Simulation summary

AlAs0.875P0.125/AlAs on GaAs(001) by HSE06 + spin-orbit coupling → conduction band offset (second layer relative to the first layer) 0.051 eV, valence band offset (first layer relative to the second layer) -0.053 eV, calculated band gap of the first layer 1.974 eV, calculated band gap of the second layer 1.971 eV
Ti3AlC2 on GaN(10-10) by r2SCAN → interfacial energy per unit area (γ_int) -0.75 J m⁻²
Sn(100) on N-ended Ti3AlN(001) (antiperovskite structure) by r2SCAN+rVV10 → interfacial distance 2.12 Å
cubic PbSe(110)/tetragonal Ga₂AsP(112) [zincblende (110)] by r2SCAN+rVV10 → work of separation W_sep 0.57 J m⁻², shortest film–substrate distance 2.28 Å, interfacial dipole -0.50 eV